{"compound": "the aqueous cleavage of the Ga-O bond of Ga(OH)2(H2O)-OSn(OH)3 (a cluster model of an oxide of In, Ga, Zn or Sn, such as IGZO or ITO) by HF", "system": "3 further explicit waters, etchant at 1 mol/L, a path on which the metal first binds the new group", "method": "ωB97M-V/SMD//B3LYP-D4", "remark": "this method missed its lab check; includes the metal's uptake of water; the metal may hold too few waters; forms with a further bridge, which can be much lower, were left out", "E_elec(RC) rel. to isolated reactants [kJ mol⁻¹]": -95.7, "ΔE_el(separated reactants → TS1, Ga–F formation + H transfer) [kJ mol⁻¹]": -87.9, "ΔE_elec (separated reactants → INT, bond intact, new metal-bound group other than H2O) [kJ mol⁻¹]": -153.2, "electronic energy of the gallium–oxygen bond cleavage transition state (TS2) referenced to the infinitely separated reactants [kJ mol⁻¹]": -116.4, "E_elec(PC) rel. to isolated reactants [kJ mol⁻¹]": -125.5}
{"compound": "clean copper (111) surface", "system": "ordered monolayer of the sulfonic acid C10H5F17O3S (R-SO3H → RSO3* + ½ H2, R = 1H,1H,2H,2H-perfluorodecyl), molecules packed at 3.64 per nm², 2 to a cell", "method": "rev-vdW-DF2", "remark": "this kind of calculation missed its lab check", "SAM thickness (uncoated surface's top atom to molecules' top atom, H atoms excluded) [Å]": 15.1}
{"compound": "bare W(110)", "system": "reaction Mo(NtBu)2(NMe2)2 → Mo(NtBu)(NMe2)2* + NtBu* (Mo(NtBu)2(NMe2)2 = bis(tert-butylimido)bis(dimethylamido)molybdenum) at a full inhibitor layer of bis(dimethylamino)dimethylsilane (bound by SiMe2(NMe2)2 → SiC4H12N* + C2H6N*; 1.3 per nm²), 1.48 nm² cell, gas at 10 Pa", "method": "transition-state theory on optB88-vdW//r²SCAN+rVV10", "remark": "not checked against measurements; from a constrained structure, not a true saddle; the inhibitors move aside, over an unknown barrier; with estimated vibrations", "log10 of the surface reaction rate constant relative to the adsorbed state, k in s⁻¹, T = 250 °C": -42.8}
{"compound": "monoclinic O2Zr", "system": "F interstitial defect, spin magnetic moments of 2 and 1 μB in charge states +1 and 0, respectively, metastable in charge state 0", "method": "DD-r²SCAN + one-dimensional multiphonon theory with HSE06 coupling", "remark": "the same atoms are lower as another defect; the host also self-traps holes; from an extrapolated curve; near or past the s-wave limit, so it only shows fast capture; such values missed their lab check badly, and real capture can be far faster", "hole capture cross section by direct multiphonon emission at 300 K for the defect in charge state 0 [cm²]": 3.5e-14}
{"compound": "gas-phase reaction Hf(CH3O)(MeCp)2(CH3) + SiH3OH → Hf(OSiH3)(CH3O)(MeCp)2 + CH4", "system": "second reactant: a molecular model of a lone silanol, in its smallest model; surface modeled: silica", "method": "ωB97M-V//ωB97X-D3(BJ)", "remark": "not checked against measurements", "enthalpy change of the reaction at 298 K [kJ mol⁻¹]": -179.5, "ΔG_rxn (100 °C, 1 bar) [kJ mol⁻¹]": -167.2, "ΔG_rxn (200 °C, 1 bar) [kJ mol⁻¹]": -162.9, "ΔG_rxn (300 °C, 1 bar) [kJ mol⁻¹]": -158.2, "ΔG_rxn (400 °C, 1 bar) [kJ mol⁻¹]": -153.3}
{"compound": "subsurface interstitial H under the ferromagnetic Ni(111) surface", "system": "most stable subsurface site at depths of 2.15 to 4.3 Å, 2.1 H per nm²", "method": "rev-vdW-DF2", "H vib. freq. (fixed host, min. of 3 modes) [cm-1]": 800, "H local vibrational mode (LVM) frequency, middle of three, host frozen [cm-1]": 809, "vibrational wavenumber of H in the frozen host (highest of its three modes) [cm-1]": 820}
{"compound": "single Cr atom on free-standing monolayer 1H-WS2 with a V_WS6 vacancy complex (one W and its six S neighbours missing)", "method": "rev-vdW-DF2 on r²SCAN+rVV10 geometries", "remark": "the same calculation in r2SCAN+rVV10 missed its lab check; the empty opening is metastable", "−ΔE_ads at the most stable site, relative to the free atom [eV]": 5.57, "most favourable site energy, adatom on the perfect sheet taken as zero [eV]": -4.50}
{"compound": "rhombohedral CNi3", "system": "r²SCAN geometry", "method": "r2SCAN meta-GGA", "Sharvin conductance per unit area through the (0001) plane [×10¹⁵ S/m²]": 0.755, "Sharvin conductance per unit area through the (10-10) plane [×10¹⁵ S/m²]": 0.653, "Sharvin conductance per unit area through the (11-20) plane [×10¹⁵ S/m²]": 0.650, "Sharvin conductance per unit area through the (10-11) plane [×10¹⁵ S/m²]": 0.685}
{"compound": "dried a-SiO2 with strained, exposed Si atoms and 1.4 free OH groups per nm²", "system": "O atom (bonded to C, and to Si of the surface) of intact adsorbed CF3COOH, surface coverage 0.69 nm⁻²", "method": "r²SCAN+rVV10", "remark": "one small patch, and a learned potential made the glass; the surface is metastable, as it has a lower form; at best metastable, as a reacted form is lower", "d_O-C [Å]": 1.24, "distance from adsorbate O to the bonded surface Si atom [Å]": 1.88, "height relative to the topmost heavy atom of the surface before adsorption [Å]": 0.1}
{"compound": "the reaction SiH2I2* → SiHI2* + H* on Si-terminated CoSi2(111)", "method": "harmonic transition-state theory on optB88-vdW//rev-vdW-DF2", "remark": "the same calculation in rev-vdW-DF2 missed its lab check on barriers; the saddle is mainly another motion than the bond's breaking", "log10 k_fwd (s⁻¹) at 200 °C": 8.6, "log10 k_fwd (s⁻¹) at 300 °C": 9.3, "log10 k_fwd (s⁻¹) at 400 °C": 9.7, "300 °C reverse rate constant per site at unit coverages, log10(k/s⁻¹)": 0.7, "log10 of the reactive sticking coefficient at 300 °C": -2.4}
{"compound": "aqueous [Co(C3H2O4)(H2O)4]⁺", "system": "octahedral, singlet, ligand bound by 2 carboxyl O; ligand, in any protonation state: malonate", "method": "B3LYP-D4/C-PCM with no outer waters", "O-H bond distance (most positive H) [Å]": 0.974, "zero-point energy [kJ mol⁻¹]": 418.6, "cobalt coordination number (CN)": 6}
{"compound": "zinc-blende BP", "space_group": "F-43m, #216", "system": "B-site Ta, net charge +2, off-centre Ta in the optimised geometry", "method": "r²SCAN + T-matrix", "remark": "not checked against measurements", "resonant frequency of phonon–defect scattering [THz]": 3.0}
{"compound": "SiO2 on 4H-SiC(0001) and (000-1) (model 3)", "system": "added C atom (bonded to 1 O at 1.29 Å, 1 C at 1.44 Å and 1 Si at 1.94 Å; 1.0 Å into the amorphous SiO2 from the interface at the C face (000-1) of 4H-SiC) at interstitial C (charge +2; 1.0 Å into the amorphous SiO2 from the interface at the C face (000-1) of 4H-SiC) in a stack", "method": "HSE06 hybrid DFT", "remark": "one small model of the interface; atoms move off their sites; a lower structure may be missing", "ground-state C partial charge from intrinsic atomic orbitals [e]": 0.13}
{"compound": "second transition state in the aqueous oxidation of the Si-Si bond of Si(SiH3)(OH)F-SiH3 (a cluster model of silicon) by peracetic acid", "system": "3 further explicit waters, etchant at 1 mol/L, multistep oxidation; at this point: Si-O forms, Si-Si breaks and O-O breaks", "method": "ωB97M-V/SMD//B3LYP-D4", "Wiberg bond index of the Si–Si bond to the leaving group": 0.74, "IAO charge on the central Si atom [e]": 1.19, "IAO partial charge of the leaving silicon atom [e]": 0.34}
{"compound": "a-Al2O3 (7.2 OH/nm²)", "system": "Al atom (bonded to H and 2 C, and to O of the surface) of intact adsorbed AlHMe2, surface coverage 0.90 nm⁻²", "method": "r²SCAN+rVV10", "remark": "one small patch, and a learned potential made the glass; the surface is metastable, as it has a lower form; a bond of the surface opens", "d_Al-H [Å]": 1.64, "minimum Al–C bond length [Å]": 1.97, "maximum bond distance r_max(Al–C) [Å]": 1.98, "distance from adsorbate Al to the bonded surface O atom [Å]": 1.88, "height relative to the topmost heavy atom of the surface before adsorption [Å]": 0.0}
{"compound": "hexagonal GeO2", "system": "Cl–vacancy complex (Cl_O–V_O), most stable configuration on the diffusion path", "method": "GGA-PBEsol", "remark": "a rival form or path lies close; not checked against measurements", "lowest of the three principal elastic dipole components, charge +1, Fermi level pinned to the VBM (positive = lattice dilation) [eV]": -2.9, "middle eigenvalue of the elastic dipole tensor, charge state +1, E_F at the valence band maximum (positive for lattice expansion) [eV]": 0.3, "largest principal elastic dipole component, q = +1, Fermi level referenced to and set at the VBM (positive sign for lattice dilation) [eV]": 3.2}
{"compound": "scission of a ring bond in cyclo[CH(O)CHCHCHCHCH]*, yielding CHCHCHCHCHCHO*, on Rh(111)", "method": "rev-vdW-DF2", "remark": "not checked against measurements", "surface reaction energy ΔE, each adsorbate in its own cell [eV]": -0.06}
{"compound": "rock salt GaN with Ca on 6.25% of the cation sites and compensating vacancies on 2.08% of the N sites", "system": "stress-free, one quasi-random Ga45Ca3N47 cell", "method": "r²SCAN+rVV10", "remark": "not checked against measurements", "cell length a [Å]": 4.295}
{"compound": "gaseous WO2(OMe)", "system": "name: methoxodioxotungsten", "method": "ωB97M-V//ωB97X-D3(BJ)", "remark": "not checked against measurements", "vertical ionisation energy (VIE) [eV]": 9.42, "adiabatic ionization energy [eV]": 8.85, "vertical electron affinity (VEA) [eV]": 1.91, "adiabatic electron affinity [eV]": 2.10, "vertical detachment energy of the anion [eV]": 2.27}
{"compound": "non-crystalline In–Ga–Zn oxide with [In]:[Ga]:[Zn] = 1:4:1", "system": "Ga atom (bonded to 4 O; 2.46 Å from the defect) at an O vacancy holding two H (charge 0; as two H on metals; the missing O was bonded to 1 In and 2 Ga; nearest metals Ga at 2.1 Å, Ga at 2.4 Å, In at 2.5 Å, Ga at 2.9 Å and Ga at 3.3 Å)", "method": "r2SCAN meta-GGA", "remark": "not checked against measurements; a learned potential made the glass; with the core hole its sign may differ", "initial-state chemical shift of the Ga 1s binding energy from its mean in the defect-free film [eV]": -0.20, "initial-state ΔBE(Ga 1s) vs. the same atom without the defect [eV]": 0.11}
{"compound": "gas-phase reaction Bi(NHMe)3 → BiH(NHMe)2 + HN=CH2", "method": "transition-state theory on r²SCAN-D4//PBE0-D3(BJ)", "remark": "not checked against measurements", "log10(k∞/s⁻¹) at 200 °C": -4.8, "log10(k∞/s⁻¹) at 300 °C": -1.7, "log10(k∞/s⁻¹) at 400 °C": 0.6}
{"compound": "GaAs", "space_group": "F-43m", "system": "interstitial Zn at the Ga core of the 90° Shockley partial, Burgers vector 1/6⟨112⟩, line along ⟨110⟩, glide plane (111), core structure: glide set, with the double-period reconstruction, one defect per 16.0 Å of line", "method": "r2SCAN meta-GGA", "shortest bond length of Zn at the dislocation core in the +2 charge state [Å]": 2.4, "Loewdin partial charge of the zinc atom at the dislocation core, for overall defect charge +2 [e]": 1.28, "lowest-energy site to core center distance (q = +2) [Å]": 1.3, "excess Voronoi volume, in the undecorated dislocation core, of the lowest-energy site for defect charge +2 [%]": 0.2}
{"compound": "wurtzite GaN co-doped with Li (12.5% of cation sites) and Ta (12.5% of cation sites)", "system": "zero stress, one Ga36Li6Ta6N48 special quasirandom structure (SQS), single-domain", "method": "GGA-PBEsol", "remark": "not checked against measurements; the gap is narrow, which makes responses unsure", "piezoelectric modulus e31 [C m⁻²]": -0.57, "piezoelectric modulus e15 [C m⁻²]": -0.21, "piezoelectric stress constant e31,f of a clamped thin film [C m⁻²]": -0.45}
{"compound": "gas-phase reaction GaH3 + NH3 → GaH2(NH2) + H2", "method": "transition-state theory on PBE0-D3(BJ)", "remark": "not checked against measurements; the barrier from the reactants' complex may be much higher", "log10 of the rate per molecule in s⁻¹ at a co-reactant partial pressure of 100 Pa and 200 °C": -2.7, "log10 of the rate per molecule in s⁻¹ at a co-reactant partial pressure of 100 Pa and 300 °C": -1.6, "log10 of the rate per molecule in s⁻¹ at a co-reactant partial pressure of 100 Pa and 400 °C": -0.8}
{"compound": "a-HfO2 (6.7 OH/nm²)", "system": "trichloro(cyclopentadienyl)hafnium adsorbed on a full inhibitor layer of bis(dimethylamino)dimethylsilane (bound by SiMe2(NMe2)2 + H* → SiC4H12N* + C2H7N; 1.7 per nm²), A = 1.19 nm², P = 10 Pa", "method": "transition-state theory on r²SCAN+rVV10", "remark": "not checked against measurements; one patch of a glass that a learned potential made; with estimated vibrations", "log₁₀ of the equilibrium fractional surface coverage of the undissociated molecule at 250 °C, reactions excluded": -9.4}
{"compound": "TeO + Cl⁻ channel of DEA to gaseous TeOCl", "method": "CCSD(T)//ωB97X-D3(BJ)", "remark": "not checked against measurements", "0 K thermochemical threshold energy [eV]": -1.01}
{"compound": "gas-phase dissociative ionization e⁻ + MoCl3(OtBu) → MoCl2(OtBu) + Cl⁺ + 2 e⁻", "method": "r²SCAN-D4//ωB97X-D3(BJ)", "remark": "not checked against measurements", "0 K thermochemical threshold energy [eV]": 16.66}
{"compound": "scission of surface-bound SiCl3CH2CHCH2 into surface-bound CH2CHCH2 and SiCl3 on the Ni/Si termination of NiSi(111)", "method": "harmonic transition-state theory on rev-vdW-DF2", "remark": "this method missed its lab check on barriers; only an estimate, as no saddle converged", "log10 k_fwd (s⁻¹) at 200 °C": -7.8, "log10 k_fwd (s⁻¹) at 300 °C": -4.0, "log10 k_fwd (s⁻¹) at 400 °C": -1.3, "300 °C reverse rate constant per site at unit coverages, log10(k/s⁻¹)": -12.7, "log10 of the reactive sticking coefficient at 300 °C": -8.0}
{"compound": "molybdenum–tungsten neutral-atom pair in isolation", "system": "lowest electronic state found, interaction energy divided by the bare nuclear Coulomb repulsion", "method": "scalar-relativistic r²SCAN", "remark": "not checked against measurements", "interatomic screening function at 0.35 Å separation": 0.0813, "interatomic screening function at 0.4 Å separation": 0.0637, "interatomic screening function at 0.45 Å separation": 0.0501, "interatomic screening function at 0.5 Å separation": 0.0391, "interatomic screening function at 0.6 Å separation": 0.0248, "interatomic screening function at 0.7 Å separation": 0.0165}
{"compound": "hexagonal La2O3", "system": "La-site Bi, lowest-energy structure taken separately for each charge", "method": "DD-r²SCAN", "remark": "not checked against measurements", "V_rel (q = 0) [Å³]": -0.3, "strain derivative of the formation energy in charge state 0 under tensile biaxial strain in the (001) plane [meV/%]": 16, "strain derivative of the defect formation energy under uniaxial tension along [100], charge state 0 [meV/%]": 3}
{"compound": "wurtzite AlN", "space_group": "P63mc, #186", "system": "Al-site Ag", "method": "r2SCAN meta-GGA", "Bader charge of the Ag atom in charge state +1 [e]": 0.76, "Bader charge of the Ag atom in charge state 0 [e]": 0.68, "Bader charge of the Ag atom in charge state -1 [e]": 0.54, "Bader charge of the Ag atom in charge state -2 [e]": 0.32}
{"compound": "gas-phase dissociation Te(SiMe3)Cl → Te(SiMe3) + Cl", "method": "r²SCAN-D4//ωB97X-D3(BJ)", "remark": "not checked against measurements", "ΔE_diss(0 K) [eV]": 2.59}